Calculated properties

We ran B2GP-PLYP-D3(BJ)//ωB97X-D3(BJ) on the EI fragmentation of gaseous Li(OH) to Li⁺ (Li(OH) + e⁻ → Li⁺ + OH + 2e⁻) (remark: not checked against measurements) and found that its thermochemical threshold E_th(0 K) is 9.79 eV.
When the transition state (TS) of the reaction Si(OCH3)3(CH2CH2CH3)(g) + SiF(OH)(OSiH3)2(g) → Si(OCH3)2(CH2CH2CH3)(OSiF(OSiH3)2)(g) + CH3OH(g) (singlet path; second reactant: a molecular model of a silanol beside a fluoride; surface modeled: silica) is calculated with ωB97X-D3(BJ), the absolute frequency of the imaginary mode is 806 cm-1 and the Hirshfeld partial charge summed over the first reactant's atoms is 0.16 e.
When the reaction Ru(C6H6)(chd) → Ru(C6H6)* + chd (with further changes of bonds; Ru(C6H6)(chd) = (benzene)(1,3-cyclohexadiene)ruthenium) on amorphous Al2O3 with 7.2 OH/nm² (A = 1.11 nm² per cell) is calculated with HSE06-D3(BJ)//r²SCAN+rVV10 (remark: not checked against measurements; one patch of a glass that a learned potential made; other bonds change too; the slab has a lower form), the energy change of reaction from isolated reactants to adsorbed products is -0.44 eV, the ΔE_r for non-interacting reactants going to non-interacting products is 0.16 eV and the energy cost of desorbing the volatile by-product is 0.60 eV.
We ran ωB97M(2)//PBE0-D3(BJ) on the gas-phase reaction CH3NH2 → CH2NH2 + H (remark: not checked against measurements) and found that its enthalpy change for the reaction at 298 K is 387.5 kJ/mol.
We ran HSE06 on B2 LuAu (space group Pm-3m, #221) (r2SCAN lattice parameters and atomic positions) and found that its average Fermi velocity is 9.91 ×10⁵ m/s.
When an In atom (bonded to 4 O and 1 H; to 5 O without the defect; 1.83 Å from the defect) at an O vacancy holding two H (charge 0; as two H on metals; the missing O was bonded to 1 In, 1 Ga and 1 Zn; nearest metals Ga at 2.2 Å, Zn at 2.2 Å, In at 2.3 Å, Zn at 3.3 Å and Zn at 3.5 Å) in In-Ga-Zn oxide (amorphous, 1:3:6 metal atomic ratio) is calculated with HSE06 on r²SCAN geometries (remark: such values missed their lab check, which had only other elements; a learned potential made the glass), the ¹¹⁵In C_Q is 236 MHz.
We ran r²SCAN+rVV10 on the ligand transfer F* + BBr3 → Br* + BFBr2, which hands Br to a top Ga atom (originally bonded to 3 F and 2 O) on fluorinated β-Ga2O3(010), with 11.6 F per nm² (1.37 nm² cell) (remark: not checked against measurements; the surface is metastable, as it has a lower form) and found that its binding energy of the reactant on the surface before reaction (negative if bound) is -1.80 eV and its ΔE_rxn (separated reactants → separated products, lowest-energy surface configuration found) is -1.28 eV.
We ran r2SCAN on interstitial F in amorphous Ga-Zn oxide (Ga:Zn = 1:5) (charge -1, as a fluoride ion, with F bonded to Zn at 1.98 Å, Zn at 2.14 Å, Zn at 2.49 Å) (remark: a learned potential made the glass) and found that its maximum harmonic wavenumber ν̃_max of the defect atoms, host held fixed is 362 cm-1 and its atoms-in-molecules (AIM) charge on that fluorine atom is -0.81 e.
We ran CCSD(T)//ωB97X-D3(BJ) on the gas-phase reaction MoO2Br2 + cyclo[OSiH2OSiH2] → MoO2(OSiH2OSiH2Br)Br (second reactant: a molecular model of a siloxane ring of two Si; surface modeled: silica) (remark: not checked against measurements) and found that its molar reaction enthalpy Δ_rH at T = 298 K is -109.9 kJ/mol.
We ran r²SCAN-D4//ωB97X-D3(BJ) on ion-pair production in the gas phase (e + RuCl2Br2 → RuClBr2⁺ + Cl⁻ + e) (remark: not checked against measurements; a ground state's spin is unsure) and found that its thermochemical threshold E_th(0 K) is 8.02 eV.
We ran ωB97M-V//r²SCAN+rVV10 on the ligand transfer F* + SiCl2(CH3)2 → Cl* + SiFCl(CH3)2, which hands Cl to a top Hf atom (originally bonded to 5 F and 3 O) on fluorinated m-HfO2(-111) with 18.3 F/nm² (surface area of 1.31 nm² per cell) (remark: r2SCAN+rVV10 missed its lab check on barriers; a lower path may exist; includes a rearrangement after desorption; the starting site has a lower form; the surface is metastable, as it has a lower form) and found that its overall barrier including desorption (largest rise from any state to a later one) is 1.33 eV.
When Sn on Si's site next to a vacancy of O in α-quartz SiO2 (space group P3221) (net spin 0 μB at charge 0 and 1 μB at charge -1) is calculated with r2SCAN (remark: from an extrapolated curve; such values missed their lab check), the lattice relaxation energy in charge state -1, starting from the relaxed structure of charge state 0 is 1.66 eV and the mean number of phonons emitted (Huang–Rhys factor) on relaxing in charge state -1 from the charge 0 geometry is 66.